DFT results

orthorhombic Ti2BiLiO6 (Pmm2) ([100] axis strained uniaxially by -1.2%) was studied in SevenNet-0 (machine-learned potential), where its volume equals 13.7 Å³/atom.